Simulation summary

Task: estimate the r²SCAN+U result for W2SiO6 (space group P21/c).
Answer: largest atomic magnetic moment 0.88 Bohr magnetons, volume magnetization μ0M 0.00 T and energy change from FM to the most stable non-FM ordering -14 meV per magnetic atom

Task: estimate the r²SCAN+U result for Ca10CoCr9O40 (space group I-4m2) (remark: the magnetic order is undecided).
Answer: largest atomic magnetic moment 1.67 Bohr magnetons, volume magnetization μ0M 0.04 T and energy change from FM to the most stable non-FM ordering 0.0 meV per magnetic atom

Task: estimate the DFT-r2SCAN result for HgRuV2 (space group P4/nmm) (remark: the magnetic order is undecided).
Answer: largest atomic magnetic moment 1.78 Bohr magnetons, volume magnetization μ0M 0.39 T, Fermi-level spin polarization magnitude 31 % and energy change from FM to the most stable non-FM ordering 2 meV per magnetic atom

Q: What does r²SCAN+rVV10 give for CsC8Te (space group Pmmm) (remark: the magnetic order is undecided)?
A: The largest atomic magnetic moment is 0.09 Bohr magnetons, the volume magnetization μ0M is 0.01 T and the Fermi-level spin polarization magnitude is 7 %.